## AgCa5Pd4 (P4/mmm), (101) facet, 10.3 Å thick layer
r²SCAN results
WF: 3.32 eV

## CoFePt (I4mm), (100) facet, 4.0 Å thick layer
HSE06 results
remark: doubtful
WF: 4.34 eV

## Ni5Pt (P4/mmm), (110) facet, 3.6 Å thick layer
PBEsol results
WF: 5.33 eV

## CoIr (P-6m2), (11-20) facet, 6.6 Å thick layer
PBEsol results
WF: 4.80 eV

## Sc4Ni2GaGe4 (C2/m), (110) surface, 11.4 Å film
HSE12s results
WF: 3.37 eV

## Cr2LaP2 (I4/mmm), (101) facet, 7.1 Å thick layer
PBEsol results
WF: 4.30 eV

## Co2Cu3Ni (P3m1), (11-20) facet, 7.4 Å thick layer
r²SCAN results
WF: 4.38 eV

## GaInSSe (P2/m), (100) facet, 14.2 Å thick layer
HSE06 results
remark: doubtful
WF: 5.46 eV